First-principles data

Compound & Symmetry & Functional & Result \\
\hline
HfRu2B2 (hafnium ruthenium boride) & I4/mmm, #139 & HSE06 & electronic density of states near the Fermi level (within about 0.2 eV) 0.347 states/eV per atom \\
Li4CaP2 (lithium calcium phosphide) & R-3m, #166 & PET-OMat-S+D3(BJ) (machine-learned potential) & G_VRH 46.59 GPa; aggregate Young's modulus Y (VRH) 106.7 GPa; C11 125.9 GPa; C12 18.44 GPa; C13 14.55 GPa; C33 106.2 GPa \\